DFT results

Within r2SCAN, Cu4Zn3Ga2 in P4/mmm is found to have a line resistivity at 8 nm linewidth and 300 K (square cross-section, r2SCAN) of 14.7 uOhm cm.

chalcopyrite AgGaTe2 was studied in HSE06, where its theoretical band gap E_g equals 1.25 eV. Measurements on it find a band gap of 1.32 eV (chalcopyrite, 300 K).